DFT results

DFT (r2SCAN) gives NiPdGa in Cm an interband ε2 at 3 eV of 10 and an interband ε2 at 5 eV of 7.5.

DFT (r2SCAN) gives orthorhombic ZnNiCa in Pnma, #62 an interband ε2 at 3 eV of 8.4 and an interband ε2 at 5 eV of 2.9.

DFT (r2SCAN) gives trigonal Al4La3Ge6 in P-3m1, #164 an interband ε2 at 0.5 eV of 48, an interband ε2 at 0.75 eV of 28, an interband ε2 at 1 eV of 18, an interband ε2 at 1.25 eV of 17, an interband ε2 at 1.5 eV of 20 and an interband ε2 at 2 eV of 14.

DFT (r2SCAN) predicts that orthorhombic Cu3NiY2 in Pmm2, #25 has an interband ε2 at 0.5 eV of 68, an interband ε2 at 0.75 eV of 58, an interband ε2 at 1 eV of 42, an interband ε2 at 1.25 eV of 26, an interband ε2 at 1.5 eV of 19 and an interband ε2 at 2 eV of 13.

DFT (r2SCAN) predicts that rhombohedral Al8AgY3 in R3m, #160 has an interband ε2 at 0.5 eV of 121, an interband ε2 at 0.75 eV of 62, an interband ε2 at 1 eV of 39, an interband ε2 at 1.25 eV of 29, an interband ε2 at 1.5 eV of 28 and an interband ε2 at 2 eV of 32.

DFT (r2SCAN) gives orthorhombic Sn2RuMg8 in Immm, #71 an interband ε2 at 3 eV of 20 and an interband ε2 at 5 eV of 3.9.

DFT (r2SCAN) gives trigonal Pt2Ca3 in P-3m1, #164 an interband ε2 at 0.5 eV of 27, an interband ε2 at 0.75 eV of 32, an interband ε2 at 1 eV of 41, an interband ε2 at 1.25 eV of 29, an interband ε2 at 1.5 eV of 17 and an interband ε2 at 2 eV of 6.8.

DFT (r2SCAN) gives cubic Rh3PaH in Pm-3m, #221 an interband ε2 at 0.5 eV of 17, an interband ε2 at 0.75 eV of 22, an interband ε2 at 1 eV of 23, an interband ε2 at 1.25 eV of 16, an interband ε2 at 1.5 eV of 22 and an interband ε2 at 2 eV of 11.

DFT (r2SCAN) predicts that tetragonal Zn4Ti5Hf in P4/mmm, #123 has an interband ε2 at 3 eV of 11 and an interband ε2 at 5 eV of 5.8.

DFT (r2SCAN) gives B2 PdLu an interband ε2 at 0.5 eV of 1.2, an interband ε2 at 0.75 eV of 1.3, an interband ε2 at 1 eV of 6.0, an interband ε2 at 1.25 eV of 13, an interband ε2 at 1.5 eV of 12 and an interband ε2 at 2 eV of 4.1.

DFT (r2SCAN) predicts that hexagonal Zn2Cu3La in P6/mmm, #191 has an interband ε2 at 0.5 eV of 100, an interband ε2 at 0.75 eV of 53, an interband ε2 at 1 eV of 43, an interband ε2 at 1.25 eV of 33, an interband ε2 at 1.5 eV of 20 and an interband ε2 at 2 eV of 8.8.

DFT (r2SCAN) gives hexagonal PtMnSi in P-6m2, #187 an interband ε2 at 3 eV of 13 and an interband ε2 at 5 eV of 9.1.

DFT (r2SCAN) gives monoclinic InAu4Ag in C2/m, #12 an interband ε2 at 3 eV of 6.9 and an interband ε2 at 5 eV of 4.4.

DFT (r2SCAN) gives tetragonal Zn2Rh4ZrHf in P4/mmm, #123 an interband ε2 at 3 eV of 14 and an interband ε2 at 5 eV of 14.

DFT (r2SCAN) predicts that rhombohedral RhNi3Mg2 in R-3m, #166 has an interband ε2 at 3 eV of 8.6 and an interband ε2 at 5 eV of 6.7.

DFT (r2SCAN) gives monoclinic Pd6MgSb2 in C2/m, #12 an interband ε2 at 3 eV of 9.6 and an interband ε2 at 5 eV of 6.6.

DFT (r2SCAN) gives monoclinic Pd3RhB2 in Pm, #6 an interband ε2 at 3 eV of 11 and an interband ε2 at 5 eV of 9.6.

DFT (r2SCAN) predicts that trigonal SnPt3Sc2 in P-3m1, #164 has an interband ε2 at 0.5 eV of 106, an interband ε2 at 0.75 eV of 79, an interband ε2 at 1 eV of 50, an interband ε2 at 1.25 eV of 25, an interband ε2 at 1.5 eV of 12 and an interband ε2 at 2 eV of 10.

DFT (r2SCAN) predicts that hexagonal MnZr3Sc3Te2 in P-62m, #189 has an interband ε2 at 3 eV of 12 and an interband ε2 at 5 eV of 9.0.

DFT (r2SCAN) gives tetragonal Ir3RhLa2Si4 in P-4m2, #115 an interband ε2 at 3 eV of 13 and an interband ε2 at 5 eV of 9.5.

DFT (r2SCAN) predicts that Y3Pd2Au3 in P-62m has an interband ε2 at 0.5 eV of 100, an interband ε2 at 0.75 eV of 37, an interband ε2 at 1 eV of 28, an interband ε2 at 1.25 eV of 23, an interband ε2 at 1.5 eV of 16 and an interband ε2 at 2 eV of 10.

DFT (r2SCAN) gives tetragonal RhNi2MgC in P4/mmm, #123 an interband ε2 at 3 eV of 8.7 and an interband ε2 at 5 eV of 5.4.

r2SCAN+rVV10 predicts that La6TeSe3S2 in C2/m has an interband ε2 at 3 eV of 2.1 and an interband ε2 at 5 eV of 7.3.

DFT (r2SCAN) gives orthorhombic La3CO2 in Fddd, #70 an interband ε2 at 0.5 eV of 8.3, an interband ε2 at 0.75 eV of 2.0, an interband ε2 at 1 eV of 1.0, an interband ε2 at 1.25 eV of 1.9, an interband ε2 at 1.5 eV of 3.6 and an interband ε2 at 2 eV of 4.1.

DFT (r2SCAN) predicts that rhombohedral AlGa12Zn6 in R-3, #148 has an interband ε2 at 0.5 eV of 242, an interband ε2 at 0.75 eV of 141, an interband ε2 at 1 eV of 97, an interband ε2 at 1.25 eV of 71, an interband ε2 at 1.5 eV of 50 and an interband ε2 at 2 eV of 25.

DFT (r2SCAN) gives RuRhPdPt in P4mm an interband ε2 at 3 eV of 16 and an interband ε2 at 5 eV of 4.3.

DFT (r2SCAN) predicts that tetragonal GaMn in I4/mmm, #139 has an interband ε2 at 0.5 eV of 49, an interband ε2 at 0.75 eV of 28, an interband ε2 at 1 eV of 27, an interband ε2 at 1.25 eV of 21, an interband ε2 at 1.5 eV of 21 and an interband ε2 at 2 eV of 23.

DFT (r2SCAN) gives orthorhombic NbY3N4 in Cmmm, #65 an interband ε2 at 3 eV of 3.9 and an interband ε2 at 5 eV of 4.5.

DFT (r2SCAN) predicts that LaAg2Sn2 in P4/nmm has an interband ε2 at 0.5 eV of 50, an interband ε2 at 0.75 eV of 26, an interband ε2 at 1 eV of 23, an interband ε2 at 1.25 eV of 25, an interband ε2 at 1.5 eV of 23 and an interband ε2 at 2 eV of 19.

DFT (r2SCAN) gives Ti3Ir4In in P4/mmm an interband ε2 at 3 eV of 26 and an interband ε2 at 5 eV of 12.

r2SCAN+rVV10 gives orthorhombic BiGaSr in Pnma, #62 an interband ε2 at 0.5 eV of 29, an interband ε2 at 0.75 eV of 19, an interband ε2 at 1 eV of 9.8, an interband ε2 at 1.25 eV of 14, an interband ε2 at 1.5 eV of 20 and an interband ε2 at 2 eV of 18.

DFT (r2SCAN) gives tetragonal Mn2YbGe2 in I4/mmm, #139 an interband ε2 at 3 eV of 13 and an interband ε2 at 5 eV of 8.8.